First-principles data

rhombohedral CoNi$_{2}$Au$_{6}$Ga$_{6}$ [R3, rhombohedral] was studied in vdW-DF-cx (remark: doubtful: it includes the strain energy of another functional's geometry), where its enthalpy of formation equals -0.1 eV per atom.
cubic Sr$_{2}$NF (strontium nitride fluoride) [Fd$\bar{3}$m, cubic] was studied in vdW-DF2 (remark: doubtful: it includes the strain energy of another functional's geometry), where its enthalpy of formation equals -2.1 eV per atom.
Within PET-OMat-S (machine-learned potential), monoclinic La$_{4}$SiAs$_{2}$Se [P2/m, monoclinic] is found to have an enthalpy of formation of -1.5 eV per atom.
Within DFT (PBEsol), tetragonal MgSc$_{2}$Au [P4/mmm, tetragonal] is found to have an enthalpy of formation of -0.5 eV per atom.